Calculated properties

With r²SCAN, we obtain for Mg4Sn3GeN8 in P1 a directionally averaged hole effective mass (harmonic mean) of 0.534 m_0 and an E_mix (ref. MgGeN2 and MgSnN2, both Pna21) of 9.821 meV/atom.

With SevenNet-l3i5+D3(BJ) (machine-learned potential), we obtain for KZrF5 in Immm a lowest zone-center optical phonon frequency (negative if imaginary) of 33.50 cm⁻¹.

Calculations on Mo2Rh5Co in Amm2 with HSE yield a mean density of states in a window of roughly ±0.4 eV centred on EF of 0.470 states/eV per atom, a spin polarization near the Fermi level of 6.18 % and a largest on-site spin moment of 2.224 μB.

With r2SCAN+D3(BJ), we obtain for a free-standing 2D crystal of HfPtS3Se (remark: doubtful) an ionization potential (IP) of 6.40 eV.

With HSE, we obtain for the (110) surface plane of B2 VTc (slab thickness = 6.3 Å) a calculated energy gap of 0.00 eV.

Calculations on the (100) surface plane of ScNiCu in Cmcm, No. 63 (slab thickness = 5.9 Å) with r2SCAN+rVV10 yield a mean density of states in a window of roughly ±0.2 eV centred on EF of 0.580 states/eV per atom.

With MACE-MPA-0 (machine-learned potential), we obtain for Ti3Pt2PdZn2Al in Amm2, No. 38 a formation enthalpy of -0.71 eV per atom.

Calculations on a (100)-oriented slab of Pd7Cu5 (approximately 7 Å in thickness, {10-10}-oriented in the parent hexagonal frame, zinc in place of the outermost copper) with HSE yield a calculated energy gap of 0.00 eV.

Calculations on Ga6Al2PNAs6 in Amm2 with PET-OMat-S (machine-learned potential) yield a formation enthalpy of -0.36 eV per atom.

Calculations on Pd15AuIn8 in Cm with r²SCAN yield a cell length a of 11.31 Å, a lattice parameter b of 8.496 Å and a c of 9.992 Å.

Calculations on 1T-PdSe2 in P-3m1 with GGA-PBEsol yield a mean density of states in a window of roughly ±0.2 eV centred on EF of 0.414 states/eV per atom and a mean carrier speed at the Fermi energy of 5.803 10⁵ m/s.

With PET-OMat-S (machine-learned potential), we obtain for K incorporated on the Ba sublattice (KBa) in BaMg2Si2 in I4/mmm, No. 139 (site fraction 1/5) a ΔE_sub of 1.23 eV.